DFT results

Formula & Symmetry & Theory & Volume [Å³ per atom] \\
\hline
C40 NbGe$_{2}$ & - & revTPSS & 15.8 \\
In$_{2}$Pt$_{2}$Sc & Pmmn & r2SCAN+rVV10 & 19.9 \\